{"formula": "magnesium palladium telluride MgPd5Te", "sg": "P4/mmm", "case": "(001) slab, top layer a half-occupied layer of Te, then 2 Pd", "xc": "DFT-r2SCAN", "shift of the outer Te atoms toward the vacuum, relative to the slab midplane [Å]": -0.23}